WRu2Si, (110) film, about 8 Å thick (on the ordered crystal's own axes), with Ni for the outermost Ru / HISS / work function: 4.52 eV
Ba2SrTaO6 [C2/m], (010) surface, 9.1 Å film / DFT (r2SCAN) / work function: 5.53 eV